Simulation summary

crystal, symmetry, system, method, remark, result
Lu2Ni2Sn, "P4/mbm, #127", -, HSE06, -, computed band gap 0.0 eV
KBaVF6, P3m1, "neutral F vacancy (site 2 of 2), 27-atom cell, from the pure elements", r²SCAN+D3(BJ), doubtful: it includes the strain energy of another functional's geometry, defect formation energy 5.6 eV
InGa4As2Sb3, "I-4m2, #119", -, PBEsol, -, volume 27 Å³/atom
MgB2F8, "C2/m, #12", -, r²SCAN+D3(BJ), -, lattice constant a 8.803 Å; lattice constant b 5.089 Å; density 2.637 g/cm³; mean distance to the nearest neighbour 1.443 Å; β of the conventional cell 90.01 °